Ti3Nb2N5 in Immm, +2% biaxial strain in the (001) plane, other dimensions held / GGA-PBEsol (remark: doubtful) / strain energy per atom 16.68 meV/atom
GaInPSb in Pmm2, no. 25, -2% equibiaxial strain in (001) / GGA-PBE / strain energy per atom 6.022 meV/atom / average in-plane stress (tensile positive) -1.723 GPa
Nb6WC2N5 in P3m1, no. 156, +0.5% equibiaxial strain in (0001) / MACE-MPA-0 (machine-learned potential) / strain energy per atom 1.004 meV/atom / average in-plane stress (tensile positive) 2.918 GPa
HZO in Pmmn, no. 59, +0.8% equibiaxial strain in (001) / LDA / strain energy per atom 2.408 meV/atom / average in-plane stress (tensile positive) 4.891 GPa
CrTiZrN3 in Imm2, no. 44, +1% biaxial (001) strain at constant perpendicular cell length / MACE-MPA-0 (machine-learned potential) / strain energy per atom 2.996 meV/atom / average in-plane stress (tensile positive) 4.552 GPa
K4SrSe2F2 in P4/mmm, no. 123, uniaxially strained by +1.2% along [001] / SevenNet-l3i5+D3(BJ) (machine-learned potential) / strain energy per atom 0.209 meV/atom / σ_uniaxial (tensile > 0) 0.147 GPa
Co4B3 in C2/c, no. 15, -1.5% equibiaxial strain in (100) / MACE-MPA-0 (machine-learned potential) / strain energy per atom 6.079 meV/atom / average in-plane stress (tensile positive) -8.121 GPa
LaOBiS2 in P4/nmm, +0.75% uniaxial strain along [110] / PBE+D3(BJ) / strain energy per atom 0.566 meV/atom / σ_uniaxial (tensile > 0) 1.072 GPa
Ge3Si in P-6m2, -1.5% uniaxial strain along [0001] / r²SCAN / strain energy per atom 3.024 meV/atom / σ_uniaxial (tensile > 0) -2.804 GPa
W4SSe7 in Cm, no. 8, uniaxially strained by -1.5% along [100] / r²SCAN+rVV10 / strain energy per atom 0.812 meV/atom / σ_uniaxial (tensile > 0) -0.795 GPa
24R-SiC in R3m, +2% biaxial strain in the (0001) plane / MEAM (force field) / strain energy per atom 13.79 meV/atom / average in-plane stress (tensile positive) 10.38 GPa
ZB indium phosphide, +2.4% equibiaxial strain in (001) / GFN1-xTB (tight binding) / strain energy per atom 7.170 meV/atom / average in-plane stress (tensile positive) 1.799 GPa
TaMoCo4Ni2 in Amm2, no. 38, +0.8% equibiaxial strain in (010) / PET-OMat-S (machine-learned potential) / strain energy per atom 1.968 meV/atom / average in-plane stress (tensile positive) 3.296 GPa
TaMoCo6 in P-6m2, no. 187, -2.25% equibiaxial strain in (0001) / EAM (force field) / strain energy per atom 15.03 meV/atom / average in-plane stress (tensile positive) -9.345 GPa
magnesium sulfide in P3m1, no. 156, -1% equibiaxial strain in (0001) / GGA-PBE / strain energy per atom 1.481 meV/atom / average in-plane stress (tensile positive) -1.036 GPa
cristobalite-type boron phosphate in I-4, no. 82, uniaxially strained by -0.5% along [100] / GGA-PBE / strain energy per atom 0.215 meV/atom / σ_uniaxial (tensile > 0) -0.607 GPa
stannite CZTS, uniaxially strained by +1.5% along [001], zero transverse strain / GGA-PBE / strain energy per atom 1.152 meV/atom / σ_uniaxial (tensile > 0) 1.343 GPa
barium iron niobate in P4/mmm, no. 123, uniaxially strained by +1.2% along [001] / PET-OMat-S (machine-learned potential) (remark: not the ground state) / strain energy per atom 0.932 meV/atom / σ_uniaxial (tensile > 0) 1.751 GPa
BaSrTi2O6 in P4mm, +1.5% biaxial strain in the (001) plane / GGA-PBEsol / strain energy per atom 5.373 meV/atom / average in-plane stress (tensile positive) 4.741 GPa
Si2GeO6 in C222, no. 21, -1% equibiaxial strain in (001) / PET-OMAD-S (machine-learned potential) / strain energy per atom 1.005 meV/atom / average in-plane stress (tensile positive) -1.085 GPa
Zn3S2Se in P3m1, no. 156, -4.5% biaxial (0001) strain at constant perpendicular cell length / PBE+D3(BJ) / strain energy per atom 46.14 meV/atom / average in-plane stress (tensile positive) -8.764 GPa
Ru2GeSi in P2_1, no. 4, uniaxially strained by -1.5% along [010] / GGA-PBE / strain energy per atom 1.633 meV/atom / σ_uniaxial (tensile > 0) -2.543 GPa
MoO3-II in P21/m, +1.6% uniaxial strain along [010], other dimensions held / r²SCAN+rVV10 / strain energy per atom 2.749 meV/atom / σ_uniaxial (tensile > 0) 4.421 GPa
rutile SnO2 in P42/mnm, +2% biaxial strain in the (001) plane / GGA-PBE / strain energy per atom 7.355 meV/atom / average in-plane stress (tensile positive) 4.808 GPa